{"formula": "sudburyite (PdSb)", "sg": "#194", "xc": "revPBE", "mean density of states in a window of roughly ±0.2 eV centred on E_F [states/eV per atom]": 0.430, "mean carrier speed at the Fermi energy [10⁵ m/s]": 8.156}
{"formula": "Bi₂Sb₂Te₃S₃", "sg": "#8", "xc": "PET-OMAD-S (machine-learned potential)", "remark": "doubtful: it includes the strain energy of another functional's geometry", "energy of mixing ΔE_mix (reference states: BiSbTe₃ and BiSbS₃, both in space group R3m) [meV atom⁻¹]": 32.69}
{"formula": "Rh₃Te₄", "sg": "#12", "xc": "SevenNet-0 (machine-learned potential)", "formation energy [eV per atom]": -0.40}
{"formula": "TiMo", "sg": "#12", "case": "(110) face, slab thickness = 9.8 Å", "xc": "LDA", "mean density of states in a window of roughly ±0.2 eV centred on E_F [states/eV per atom]": 1.209}